Calculated properties

With G0W0 with spin-orbit coupling, we obtain for tetragonal ZnInGaSnN4 in P-42_1m, tetragonal a calculated band gap of 1.19 eV.

With HSE06 hybrid DFT, we obtain for tetragonal KAgMgTe2 in I-4m2, tetragonal a calculated band gap of 2.27 eV.

With HSE06 hybrid DFT, we obtain for tetragonal CuInSi2As4 in I-4, tetragonal a calculated band gap of 1.36 eV.

With r2SCAN+rVV10, we obtain for V7S13 in P-1 a calculated band gap of 0.16 eV.

With HSE06 hybrid DFT, we obtain for orthorhombic TlInTeO6 in Cmmm, orthorhombic a calculated band gap of 1.33 eV.

With r2SCAN meta-GGA, we obtain for Rh3Pd5Zn6Te in Pmm2 a calculated band gap of 0.00 eV.

With DD-RSH-CAM, we obtain for triclinic MgAl2Si10O24 in P1, triclinic a calculated band gap of 9.74 eV.

Calculations on Ba2Cd3O5 in C2/m (start: r²SCAN) with GW (G₀W₀@r2SCAN) yield a calculated band gap of 1.98 eV.

With HSE06 hybrid DFT, we obtain for PbIn15O24 in P2 a calculated band gap of 0.69 eV.

Calculations on Ba2InAlO5 in Imma with HSE06 hybrid DFT yield a calculated band gap of 3.28 eV.

With HSE06 hybrid DFT, we obtain for Sc2WO6 in P42/mnm a calculated band gap of 3.95 eV.

With G0W0 with spin-orbit coupling, we obtain for trigonal Ba3Ga3Sn2SbO14 in P321, trigonal a calculated band gap of 4.88 eV.

With DFT (PBEsol), we obtain for orthorhombic NaBa2Y3Ag3Te9 in Cmcm, orthorhombic a calculated band gap of 0.00 eV.

With r2SCAN meta-GGA, we obtain for TlGdSe2 in R-3m a calculated band gap of 1.56 eV.

Calculations on monoclinic Hf3SiS8 in C2/m, monoclinic with an optimally tuned hybrid with spin-orbit coupling yield a calculated band gap of 2.47 eV.

With r2SCAN+rVV10, we obtain for KBa6SrBi3Te3 in R3 a calculated band gap of 1.38 eV.

With HSE06 hybrid DFT, we obtain for trigonal tin disulfide (SnS2) in P-3c1, trigonal a calculated band gap of 2.36 eV. In the lab, SnS2 (CdI2 type, berndtite, P-3m1) shows a band gap of 2.2 eV.

With HSE06 hybrid DFT, we obtain for monoclinic Be3GePN5 in C2, monoclinic a calculated band gap of 4.60 eV.

With HSE06 hybrid DFT, we obtain for Hf2N2Te in Immm a calculated band gap of 1.12 eV.

Calculations on tetragonal Na2Th8(CN2)5N8 in I4/mmm, tetragonal with HSE06 hybrid DFT yield a calculated band gap of 2.22 eV.

With GW (G₀W₀@r2SCAN), we obtain for triclinic Li6Be2O5 in P-1, triclinic a calculated band gap of 8.47 eV.

Calculations on tetragonal CuZn2GaTe4 in I-42m, tetragonal with HSE06+D3 yield a calculated band gap of 1.87 eV.

Calculations on monoclinic Ca7Mg16BeF48 in Cm, monoclinic with r2SCAN0 yield a calculated band gap of 9.94 eV.

Calculations on Y2Si3O3N4 melilite with HSE06 hybrid DFT yield a calculated band gap of 4.10 eV.